* ZrHfGe2O8 [Cmmm]: GGA-PBEsol lowest zone-center optical phonon frequency (negative if imaginary) 65.11 cm⁻¹, one-third of the trace of the high-frequency dielectric tensor 4.866, zero-frequency electronic refractive index (directional average) 2.206
* B1 ScSe, +2% biaxial strain parallel to (001): LDA DOS near E_F (about ±0.2 eV) 0.611 states/eV per atom, avg. Fermi velocity v_F 6.468 10⁵ m/s, E_strain 11.58 meV per atom, average in-plane normal stress (+ tensile, − compressive) 4.707 GPa